When RbSr2US5 [#71] is calculated with r2SCAN+rVV10, the energy above the convex hull is 55 meV per atom, the cohesive energy is 4.86 eV atom⁻¹, the theoretical density is 4.11 g/cm³ and the SOC-corrected formation energy is -1.971 eV atom⁻¹.
We ran r2SCAN meta-GGA on YCo4Si [P-6m2] and found that its shear modulus G is 66.8 GPa, its Young's modulus of elasticity is 174 GPa, its Poisson's ratio ν is 0.30, its theoretical density is 7.08 g/cm³, its bulk modulus (K) is 147 GPa and its Ranganathan–Ostoja-Starzewski anisotropy index is 0.16.
When PdZn5 [#189] is calculated with r2SCAN meta-GGA, the heat of formation is -0.3 eV atom⁻¹.
When PdTi3Te6 [#148] is calculated with r2SCAN meta-GGA, the colour parameter L* is 71, the CIELAB a* (+ red, − green) is 1, the CIELAB b* (+ yellow, − blue) is 0.00 and the metric chroma C*ab is 1.
When MnZnGa2 [P4/mmm] is calculated with r2SCAN meta-GGA, the maximum ρλ over the transport axes is 15.3 ×10⁻¹⁶ Ω m².
We ran r2SCAN meta-GGA on YTi2CoIr [I4mm] and found that its plasma frequency ωp is 3.15 eV, its √⟨v_F²⟩ is 3.20 ×10⁵ m/s, its λ × ρ0 is 16.7 ×10⁻¹⁶ Ω m², its minimum unscreened plasma frequency is 3.05 eV, its maximum plasma frequency is 3.34 eV and its best-axis ρλ is 14.4 ×10⁻¹⁶ Ω m².
When TlInF4 [C2/c] is calculated with r2SCAN meta-GGA, the electron DOS mass mde is 0.57 m₀, the Nc at room temperature is 1.1e+19 per cm³, the splitting between the lowest and second-lowest conduction bands is 1.95 eV, the effective mass (holes) is 2.0 m₀, the density of states effective mass of holes is 2.2 m₀ and the effective density of states in the valence band at room temperature is 8.3e+19 per cm³.
We ran r2SCAN meta-GGA on Ca2LaZn [I4/mmm] and found that its number of 5d electrons per lanthanum atom in filled states is 3.1, its occupied La 5d band center relative to the Fermi level is -1.14 eV, its number of 4f electrons per lanthanum atom in filled states is 0.1, its occupied La 4f band center relative to the Fermi level is -0.84 eV, its number of 3d electrons per zinc atom in filled states is 10 and its occupied Zn 3d band center relative to the Fermi level is -7.17 eV.
When Ba4RhBi [#15] is calculated with r2SCAN meta-GGA, the N(EF) including spin-orbit coupling is 0.65 per eV per atom.
When FeRhCu [#129] is calculated with r2SCAN meta-GGA, the C_abs/V of a small sphere in water (400–700 nm) is 13 μm²/μm³ and the C_abs/V of a small sphere in water (700–1350 nm) is 3.6 μm²/μm³.
We ran r2SCAN meta-GGA on Y4Mo2Si3C3 [#15] and found that its volume per atom is 17 A^3/atom.
We ran r2SCAN+rVV10 on BaSbSe2F [P-1] and found that its linear pressure coefficient of Eg is -125 meV/GPa, its calculated dE_g/d ln V is 3.20 eV, its calculated dE_g^dir/d ln V is 2.17 eV and its bulk modulus (K) is 25.6 GPa.
We ran r2SCAN meta-GGA on Sr2Pd4Ge3Sb [#115] and found that its DOS at the Fermi level is 0.45 per eV per atom.
When SnN2F2 [#8] is calculated with r2SCAN+rVV10, the heat of formation is -1.3 eV atom⁻¹.
We ran r2SCAN meta-GGA on YMgZn [#62] and found that its Im ε_inter at ħω = 3 eV is 12 and its Im ε_inter at ħω = 5 eV is 6.1.
We ran r2SCAN meta-GGA on RbNpN2 [#12] and found that its number of 2p electrons per nitrogen atom in filled states is 3.8 and its centroid of the occupied N 2p PDOS (E_VBM = 0) is -2.98 eV.
When Ti5Ta5Mo2 [#12] is calculated with r2SCAN meta-GGA, the maximum ρλ over the transport axes is 12.4 ×10⁻¹⁶ Ω m².
When La2CoPt3Si4 [P-4m2] is calculated with r2SCAN meta-GGA, the largest local spin moment inside an integration sphere is 1.44 Bohr magnetons.
We ran r2SCAN+rVV10 on C7H5N3S2 [#14] and found that its energy separation between the two highest valence bands is 0.00 eV.
We ran r2SCAN+U on Co7(HPO4)4(PO4)2 [#2] and found that its elastic constant C24 is 0.8 GPa, its elastic constant C25 is -4.0 GPa, its elastic constant C26 is 0.6 GPa, its elastic constant C34 is -4.1 GPa, its elastic constant C35 is -13.1 GPa and its elastic constant C36 is -1.0 GPa.
We ran r2SCAN+rVV10 on IrTeSe4 [#12] and found that its elastic constant C44 is 45.9 GPa, its elastic constant C55 is 31.4 GPa, its elastic constant C66 is 14.4 GPa, its elastic constant C15 is -34.4 GPa, its elastic constant C25 is 4.9 GPa and its elastic constant C35 is -16.2 GPa.
We ran r2SCAN meta-GGA on Hf6Sn2B [#189] and found that its average Hf Bader charge is 0.93 e, its average Sn Bader charge is -1.73 e and its average B Bader charge is -2.11 e.
We ran r2SCAN+rVV10 on KAgUS3 [#63] and found that its electron DOS mass mde is 4.0 m₀, its Nc at room temperature is 2e+20 per cm³, its E(next same-spin CB) − E(lowest CB) is 0.19 eV, its energy distance to the bottom of the conduction band of opposite spin is 1.16 eV, its effective mass (holes) is 5.6 m₀ and its density of states effective mass of holes is 4.1 m₀.
When TaPd9In2 [#123] is calculated with r2SCAN meta-GGA, the ⟨ε2^inter⟩ (800–2500 nm) is 35.
When Ca2HgPb [#225] is calculated with HSE06 hybrid DFT, the calculated band gap is 0.0 eV.
We ran r2SCAN meta-GGA on Ag3SeF [#146] and found that its energy separation between the two highest valence bands is 0.40 eV.
We ran r2SCAN+rVV10 on C9H13N4NdO9 [#2] and found that its shear modulus G is 17.9 GPa, its Young's modulus of elasticity is 45.9 GPa, its Poisson's ratio ν is 0.28, its theoretical density is 2.42 g/cm³, its bulk modulus (K) is 29.8 GPa and its Ranganathan–Ostoja-Starzewski anisotropy index is 2.7.
When Th2Au [#140] is calculated with r2SCAN meta-GGA, the colour parameter L* is 89, the CIELAB a* (+ red, − green) is 0.00, the CIELAB b* (+ yellow, − blue) is 2 and the metric chroma C*ab is 2.
When C9H19O5P [#2] is calculated with r2SCAN+rVV10, the number of 2p electrons per carbon atom in filled states is 3.0, the centroid of the occupied C 2p PDOS (E_VBM = 0) is -4.48 eV, the number of 1s electrons per hydrogen atom in filled states is 0.6, the centroid of the occupied H 1s PDOS (E_VBM = 0) is -5.26 eV, the number of 3p electrons per phosphorus atom in filled states is 1.6 and the centroid of the occupied P 3p PDOS (E_VBM = 0) is -5.28 eV.
We ran r2SCAN meta-GGA on Ca3LaAu4 [Im-3m] and found that its Ca-3d N(EF) per eV per Ca atom is 0.53, its La-5d N(EF) per eV per La atom is 1.17, its La-4f N(EF) per eV per La atom is 0.18 and its Au-5d N(EF) per eV per Au atom is 0.063.
When Y2Pd2Pt4B [I4/mmm] is calculated with r2SCAN meta-GGA, the Pt–B nearest-neighbor distance is 2.11 Å, the Pd–B nearest-neighbor distance is 2.22 Å and the Y–Pd nearest-neighbor distance is 2.93 Å.
We ran r2SCAN meta-GGA on L12 Cu3Au [#221] and found that its plasma frequency ωp is 7.58 eV, its √⟨v_F²⟩ is 10.3 ×10⁵ m/s and its λ × ρ0 is 9.39 ×10⁻¹⁶ Ω m².